DFT results

According to HSE12, the (110) facet of Nb4VIr5 (P4/mmm) (4.0 Å slab) (remark: doubtful: it includes the strain energy of another functional's geometry) has a surface energy of 3.04 J/m^2. According to PBEsol+DMFT, Ni3GeTe2 (P63/mmc) has a long-time d-shell moment in the paramagnet (maximum over sites) of 0.074 Bohr magnetons, a largest instantaneous d-shell magnetic moment of 0.991 Bohr magnetons and a m*/m_band of 1.255. According to DFT-LDA, the (001) facet of NaCl-type USb (12.2 Å slab) has a magnetization M of 1.30 Bohr magnetons per atom. According to r2SCAN+SOC, the (100) facet of YRh3P (I4mm) (5.9 Å slab) (remark: doubtful: it includes the strain energy of another functional's geometry) has a surface energy of 1.84 J/m^2. At the HISS level, the (101) surface of Nb4NiP (P4/mcc) (5.8 Å film) shows an E_vac − EF of 4.00 eV. According to DFT-LDA, the (100) surface of NpPd2Ge2 (I4/mmm) (4.1 Å film) (remark: doubtful: the result may have an error that comes from the set-up or the analysis) has a highest spin moment of any atom of 3.669 Bohr magnetons. According to r2SCAN+D3(BJ), Cl(S) (site 3 of 7) in ordered Hf0.5Zr0.5S1.75Te0.25 (Pm) (sublattice concentration 1/14) has a density of electronic states g(E) within roughly 0.4 eV on either side of the Fermi level of 0.270 states/eV per atom. According to hybrid DFT (HSE06), neutral v(Ga) (site 8 of 8) in Ga4NP3 (Cm) (supercell size: 32 atoms) has a theoretical widest gap in the density of states around EF of 1.046 eV and a theoretical electronic gap between occupied and empty levels of 0.000 eV. According to DFT (r2SCAN), Br(P) in zinc-blende AlP (F-43m) (6.25% Br doping) (remark: doubtful) has a net spin magnetisation per cell of 0.146 Bohr magnetons and a highest spin moment of any atom of 0.007 Bohr magnetons. At the DFT-LDA level, a neutral W vacancy in W4Mo (I4/m) (25-atom cell, W-rich) (remark: doubtful: it includes the strain energy of another functional's geometry) shows a defect formation energy of 3.81 eV. According to HSE06+D3(BJ), a sheet of InGa2Te3 (Cm) (2 layers) has a CBM effective mass of 0.28 m_e. According to HSE06+D3, Bi2S2Te (R3m) has a theoretical Eg (direct) of 1.246 eV. At the PET-OMAD-S (machine-learned potential) level, ordered CuIn2.5Ga0.5P2S2 (I-42m) shows a formation energy per atom of -0.37 eV atom⁻¹. At the DFT (PBEsol) level, Nb2FePd (P4/mmm) shows a density of electronic states g(E) within roughly 0.4 eV on either side of the Fermi level of 0.907 states/eV per atom. According to HSEsol, neutral Tl(Os) in OsTlO3 (R-3) (supercell size: 40 atoms) (remark: doubtful: the cells may be in different spin or electronic states, so their differences needn't come from the stated change) has a theoretical electronic gap between occupied and empty levels of 0.321 eV. At the DFT (PBEsol) level, Pt substituting for Ir in FeIr3 (Pm-3m) (16.7% Pt) shows a spin polarisation in the vicinity of the Fermi level of 12.73 % and a net spin magnetisation per cell of 6.433 Bohr magnetons.